Calculated properties

We ran PBEsol on the Ti₅CrN₆ (010) surface (space group C2/m, No. 12) (8.9 Å film) (remark: not the ground state) and found that its work function is 3.35 eV.
We ran LDA on a (100) slab of Sc₂ZrIn (about 13 Å thick ({110} on the underlying tetragonal axes)) and found that its work function is 3.75 eV.
We ran r2SCAN on the (110) surface of Ag3CuAl3 (space group I4mm) (4.2 Å film) and found that its work function is 4.21 eV.
When the (110) surface of RuFeP4 (space group P2/m) (7.3 Å film) is calculated with PBEsol, the work function is 4.99 eV.